DFT results

When the recoil ejection of O from the surface of initially bare TiN(100) with 11.2 O_N substitutions per nm² (PKA: outermost O with 4 O–Ti bonds to the surface, direction: outward normal, cell: 0.71 nm², temperature: 0 K) is calculated with r2SCAN molecular dynamics (remark: not checked against measurements), the outward kinetic energy left to the O once it has escaped (estimated after a recoil of 12.63 eV) is 3.73 eV.